ωB97M-V/SMD//B3LYP-D4 run on second transition state of Al-O bond breaking during aqueous etching of Al2O3 with HCl (modeled by the Al(OH)2(H2O)-OAl(OH)2(H2O) cluster), 3 further explicit waters, etchant at 1 mol/L, its parts already together, a path on which the metal first binds the new group; at this point: Al-O breaks (remark: the vibrations don't confirm a saddle) finished: Al-O Wiberg bond order (bond to the leaving group) = 0.07
transition-state theory with Eckart tunneling on CCSD(T)//ωB97X-D3(BJ) run on the gas-phase ligand exchange BBr3 + BCl3 → BBr2Cl + BBrCl2 (remark: not checked against measurements; its basis overbinds saddles with such heavy atoms, so the barrier is probably too low) finished: log10 of the rate constant in cm³ molecule⁻¹ s⁻¹ (100 °C, high-pressure limit) = -23.8, log10 of the rate constant in cm³ molecule⁻¹ s⁻¹ (200 °C, high-pressure limit) = -21.8, log10 of the rate constant in cm³ molecule⁻¹ s⁻¹ (300 °C, high-pressure limit) = -20.5, log10 of the rate constant in cm³ molecule⁻¹ s⁻¹ (400 °C, high-pressure limit) = -19.6
rev-vdW-DF2 on r2SCAN+rVV10 geometries run on one Ne atom on a free-standing trigonal prismatic (1H) MoSe2 monolayer with one top-plane Se atom removed (remark: r2SCAN+rVV10 missed its lab check on the few such cases measured; new bonds form within the sheet) finished: energy relative to the free gas (in its well within the opening) = 2.36 eV
RPBE on rescaled rev-vdW-DF2 geometries run on outward diffusion of O at the Si-terminated C49-TiSi2(021) surface, axes a < c < b, 1.2 O atoms/nm², from its most stable site up to 2.37 Å deep to that on the surface (remark: not checked against measurements; the real surface would probably be partly covered by its own adatoms; metastable, as a structure with a displaced host atom lies lower; the saddle leads to a state with a displaced host atom) finished: overall barrier (without zero-point energy) = 0.30 eV
optB88-vdW//rev-vdW-DF2 run on the reaction Ru(C6H6)(tmm)* → Ru(CH2C(CH)CH2)(C6H6)* + H* on Ru(0001) precovered with 10.1 O per nm², 1.59 nm² cell, tmm: trimethylenemethane (remark: the same calculation in rev-vdW-DF2 missed its lab check on clean surfaces' barriers; any barrier to entering the layer is left out) finished: energy of the transition state relative to the gas-phase reactant = -0.07 eV
ωB97X-D3(BJ) run on gaseous Rh(C2H4)CpCl2 finished: dipole moment = 7.85 D
scalar-relativistic LDA run on Re + Os system (two neutral atoms in free space), collision: head-on, energy: CM frame, electronic state: lowest found (remark: not checked against measurements; lacks spin-orbit coupling, which matters here) finished: distance of closest approach (at 1 eV) = 1.652 Å, distance of closest approach (at 3 eV) = 1.619 Å, distance of closest approach (at 10 eV) = 1.534 Å, distance of closest approach (at 30 eV) = 1.398 Å, distance of closest approach (at 100 eV) = 1.196 Å
rev-vdW-DF2 run on scission of surface-bound Al(CH3)3F into surface-bound Al(CH3)2F and CH3 on the Al/Ru termination of RuAl(110) (remark: this method puts whole depositions too far uphill; a bond is so stretched that an adsorbate may be little more than its pieces) finished: reaction energy (each species adsorbed separately) = -1.06 eV